Computed values

We ran r2SCAN meta-GGA on InAl6P5As2 in No. 44 (remark: doubtful: it includes the strain energy of another functional's geometry) and found that its formation energy is -0.7 eV per atom.
We ran HSE06 hybrid DFT on a freestanding sheet of Bi2As2SeTe5 (at the lattice parameters of Bi2Sb2SeTe5) (remark: doubtful) and found that its electron affinity is 4.5 eV.